Within r2SCAN+rVV10, the reaction Si-H* + AlMe2Cl → Si-AlMeCl* + CH4 (ligand exchange on a hydrogen-ended surface) on Si(100)-(2×1), with one H on each dimer atom (1.18 nm² cell) (remark: not checked against measurements) is found to have an activation energy E_a measured from the adsorbed state of 1.09 eV, a TS energy relative to isolated reactants of 0.51 eV, a transition-state energy relative to the adsorbed products of 1.34 eV and an overall energy barrier including desorption (largest rise from any state to a subsequent one) of 1.09 eV.
Within rev-vdW-DF2//r2SCAN+rVV10, the reaction O-SiMe(OMe)2* + H2O → O-SiMe(OH)(OMe)* + MeOH (co-reactant's ligand exchange; following O-H* + SiMe(OMe)3 → O-SiMe(OMe)2* + MeOH; the grafted Si is bonded to one O of the surface) on amorphous SiO₂ surface with an OH density of 4.1 nm⁻² (1.45 nm² supercell) (remark: r2SCAN+rVV10 missed its lab check on barriers; one patch of a glass that a learned potential made) is found to have an E_a from the adsorbed state of 1.11 eV, an E_TS relative to separated reactants of 0.63 eV and a barrier for the back reaction of the adsorbed products of 0.80 eV.